Computed values

With ωB97X-D3(BJ), we obtain for gaseous V(SH)2 (name: bis(sulfanyl)vanadium) a V–S interatomic distance (central atom to ligand) of 2.311 Å and a θ(S–V–S) of 176 degrees.